{"compound": "CuSc5Se8", "space_group": "F-43m", "method": "r2SCAN", "single-axis rms displacement u_rms (Cu, 0 K) [angstrom]": 0.053, "single-axis rms displacement u_rms (Sc, 0 K) [angstrom]": 0.049, "single-axis rms displacement u_rms (Se, 0 K) [angstrom]": 0.044}
{"compound": "ordered BaTe0.75Se0.25", "space_group": "Pmmm", "method": "r2SCAN+rVV10", "single-axis rms displacement u_rms (Ba, 0 K) [angstrom]": 0.042, "single-axis rms displacement u_rms (Te, 0 K) [angstrom]": 0.042, "single-axis rms displacement u_rms (Se, 0 K) [angstrom]": 0.049}
{"compound": "GdTa3O9", "space_group": "C2/m", "method": "r2SCAN", "single-axis rms displacement u_rms (Gd, 0 K) [angstrom]": 0.032, "single-axis rms displacement u_rms (Ta, 0 K) [angstrom]": 0.026, "single-axis rms displacement u_rms (O, 0 K) [angstrom]": 0.054}
{"compound": "SrMg2Pd", "space_group": "Cmcm", "method": "r2SCAN", "single-axis rms displacement u_rms (Sr, 0 K) [angstrom]": 0.048, "single-axis rms displacement u_rms (Mg, 0 K) [angstrom]": 0.064, "single-axis rms displacement u_rms (Pd, 0 K) [angstrom]": 0.045}